magnesium in place of an tungsten atom in amorphous W64B20N16, averaged over sites / RPBE on r²SCAN geometries (remark: not checked against measurements; a learned potential made the glass; some hops end in hardly any well; only 2 sites gave a value; sites were chosen for an easy hop of the host's atom) / migration barrier into a neighboring W vacancy: 0.22 eV / Ea(vacancy hop) − Ea(W self-hop), from barrier difference minus vacancy binding: -1.07 eV